Computed values

| formula | symmetry | case | method | result |
|---|---|---|---|---|
| Cu$_{2}$CoSc$_{3}$ (010) | Cmmm, orthorhombic | 6.7 Å film | PBEsol+DMFT | largest paramagnetic-state d-shell local moment at long times 0.194 μ_B; maximum instantaneous local moment of a d shell 1.452 μ_B; quasiparticle mass enhancement factor m*/m$_{b}$ 1.111 |
| Nb$_{4}$Sr$_{3}$O$_{12}$ | Im$\bar{3}$, cubic | W$_{Nb}$ center, 1 in 8 | PBEsol+DMFT | largest paramagnetic-state d-shell local moment at long times 0.104 μ_B; maximum instantaneous local moment of a d shell 1.442 μ_B |
| Hf10VSnSb4 | C2 | - | PBEsol+DMFT | largest paramagnetic-state d-shell local moment at long times 0.491 μ_B; maximum instantaneous local moment of a d shell 1.951 μ_B |
| Bi$_{2}$RuO$_{6}$ | C2/m, monoclinic | S$_{Bi}$ center (8-fold site), 1 in 8 | PBEsol+DMFT | largest paramagnetic-state d-shell local moment at long times 0.446 μ_B; maximum instantaneous local moment of a d shell 1.717 μ_B |
| GaFeCaO$_{4}$ | Cmcm, orthorhombic | Co$_{Fe}$ center, 1 in 6 | PBEsol+DMFT | largest paramagnetic-state d-shell local moment at long times 4.688 μ_B; maximum instantaneous local moment of a d shell 4.717 μ_B |
| CrCu$_{2}$Na$_{2}$Te$_{4}$ | C2/m, monoclinic | - | PBEsol+DMFT | largest paramagnetic-state d-shell local moment at long times 3.491 μ_B; maximum instantaneous local moment of a d shell 3.688 μ_B |
| CoRh$_{2}$W | - | slab model of the (100) surface, about 8 Å thick ({0001} on the underlying hexagonal axes), with Ir for the outermost Co | PBEsol+DMFT | largest paramagnetic-state d-shell local moment at long times 0.513 μ_B; maximum instantaneous local moment of a d shell 1.534 μ_B; quasiparticle mass enhancement factor m*/m$_{b}$ 1.335 |
| Al$_{4}$CuCo$_{2}$Ru (100) | I4/mmm, tetragonal | 5.9 Å film | PBEsol+DMFT | largest paramagnetic-state d-shell local moment at long times 0.496 μ_B; maximum instantaneous local moment of a d shell 1.422 μ_B; quasiparticle mass enhancement factor m*/m$_{b}$ 1.565 |